DFT results

[r²SCAN+rVV10] α-cristobalite SiO2(101) surface with a single-silanol density of 4.9 nm⁻², reaction O-SiMe2(NMe2)* + MeOH → O-SiMe2(OMe)* + HNMe2 (co-reactant's ligand exchange; following O-H* + SiMe2(NMe2)2 → O-SiMe2(NMe2)* + HNMe2; the grafted Si is bonded to one O of the surface), periodic surface cell, 1.63 nm² (remark: this method missed its lab check on barriers; a higher saddle may lie on the way): activation barrier (from the adsorbed state) = 1.19 eV, transition-state energy (relative to the separated reactants) = 0.38 eV
[RPBE//r²SCAN+rVV10] otherwise H-covered 4H-SiC(000-1) with bilayer steps, reaction SiH3* + H* → SiH2* + H2(g) (elimination from an adsorbed fragment; the group's H leaves with the other site's H) at two neighbouring atoms of a step's edge (Si-SiH3 and Si-H), 2.62 nm² cell (remark: not checked against measurements): activation barrier = 2.99 eV, reverse barrier (from the adsorbed products) = 1.82 eV
[HSE06-D3(BJ)//r²SCAN+rVV10] Si(100)-(2×1), with one H on each dimer atom, reaction Si-H* + SiMe3(OEt) → Si-SiMe3* + EtOH (ligand exchange on a hydrogen-ended surface), 1.18 nm² cell (remark: not checked against measurements): activation barrier (from the adsorbed state) = 1.86 eV, transition-state energy (relative to the separated reactants) = 1.34 eV, reverse barrier (from the adsorbed products) = 1.28 eV, overall barrier (largest rise from any state to a later one, desorption included) = 1.86 eV
[optB88-vdW//r²SCAN+rVV10] amorphous HfO2 with 6.7 OH per nm², reaction O-H* + Ru(EtCp)(NC4H4) → O-Ru(EtCp)* + pyrrole (Ru(EtCp)(NC4H4) = (ethylcyclopentadienyl)(pyrrolyl)ruthenium), 1.19 nm² cell (remark: r2SCAN+rVV10 missed its lab check on barriers; one patch of a glass that a learned potential made): activation barrier (from the adsorbed state) = 1.56 eV, transition-state energy (relative to the separated reactants) = -0.41 eV
[rev-vdW-DF2//r²SCAN+rVV10] β-Si3N4(0001) with respective NH2 and NH surface densities of 6.0 and 6.0 nm⁻², reaction N-H* + SiMe3(NHSiMe3) → N-SiMe2(NHSiMe3)* + CH4 (first ligand exchange), slab area 1.50 nm² per cell (remark: r2SCAN+rVV10 missed its lab check on barriers): activation barrier (from the adsorbed state) = 2.31 eV, transition-state energy (relative to the separated reactants) = 1.76 eV, reverse barrier (from the adsorbed products) = 3.15 eV, overall barrier (largest rise from any state to a later one, desorption included) = 2.31 eV
[rev-vdW-DF2//r²SCAN+rVV10] otherwise hydrogen-covered silicon (001)-(2×1) surface, reaction I* + H* → HI(g) (recombinative desorption) at neighbouring atoms of two dimers in one row (Ge-I and Ge-H), periodic surface cell, 2.36 nm² (remark: r2SCAN+rVV10 missed its lab check on barriers; no saddle was found): activation barrier = 2.55 eV
[r²SCAN+rVV10] pristine TiN(100) surface, reaction Si2Cl6 → SiCl3* + SiCl3* (dissociative adsorption; SiCl3 = trichlorosilyl), periodic surface cell, 1.16 nm² (remark: this method missed its lab check on barriers): activation barrier (from the adsorbed state) = 0.63 eV, transition-state energy (relative to the separated reactants) = -2.43 eV, reverse barrier = 0.47 eV
[ωB97M-V//r²SCAN+rVV10] α-phase Al2O3(0001) surface after hydroxylation, with an areal density of bridging OH of 15.3 nm⁻², reaction O-AlCl2* + H2O → O-AlCl(OH)* + HCl (co-reactant's ligand exchange; following O-H* + AlCl3 → O-AlCl2* + HCl; the grafted Al is bonded to one O and two OH of the surface), periodic surface cell, 1.37 nm² (remark: r2SCAN+rVV10 missed its lab check on barriers; a lower path may exist; the products lie above the transition state; the saddle covers only part of the step): activation barrier (from the adsorbed state) = 0.39 eV, transition-state energy (relative to the separated reactants) = -0.34 eV, overall barrier (largest rise from any state to a later one, desorption included) = 0.95 eV
[RPBE//r²SCAN+rVV10] H-covered InN(0001)-2×2 with N adatoms, reaction In(CH3)3(g) + H* → In(CH3)2* + CH4(g) (exchange with a surface group; the molecule's C atom bonds to the surface group's H atom, and the rest of the molecule stays on the surface) at a surface N adatom, 1.30 nm² cell (remark: not checked against measurements): activation barrier (from the adsorbed state) = 0.82 eV, transition-state energy (relative to the separated reactants) = 1.36 eV, reverse barrier (from the adsorbed products) = 1.70 eV, overall barrier (largest rise from any state to a later one, desorption included) = 1.36 eV
[RPBE//r²SCAN+rVV10] otherwise hydrogen-covered germanium (001)-(2×1) surface, reaction SiH3* + H* → SiH2* + H2(g) (elimination from an adsorbed fragment; the group's H leaves with the other site's H) at the two atoms of one dimer (Ge-SiH3 and Ge-H), periodic surface cell, 2.56 nm² (remark: not checked against measurements; a spin crossing wasn't calculated): activation barrier = 2.14 eV, overall barrier (largest rise from any state to a later one, desorption included) = 2.14 eV
[rev-vdW-DF2//r²SCAN+rVV10] Ru(0001) with its terrace covered by 1.0 Cl per nm², etch step *RuO2 + *Cl → RuO2Cl(g) (the Ru is an adatom, and takes Cl from the terrace), 1.01 nm^2 surface supercell (remark: not checked against measurements; a structure isn't fully relaxed; its electronic state is in doubt): activation barrier (from the start of the path) = 1.07 eV, reverse barrier (from the adsorbed products) = 0.15 eV
[r²SCAN+rVV10] clean (110) surface of tungsten, reaction Mo(C6H6)2 → C12H11Mo* + H* (by C-H scission), simulation cell cross-section 1.13 nm² (remark: this method missed its lab check on barriers; crowded by its periodic images; the adsorbed molecule has a nearly broken bond): activation barrier (from the adsorbed state) = 1.39 eV